DFT results

With detailed balance with unit sticking on rev-vdW-DF2, we obtain for AlF(ads) on Ru(0001) (remark: this method missed its lab check on binding energies) a log10 k_des (s⁻¹) at 200 °C of -14.6, a log10 k_des (s⁻¹) at 300 °C of -9.4 and a log10 k_des (s⁻¹) at 400 °C of -5.8.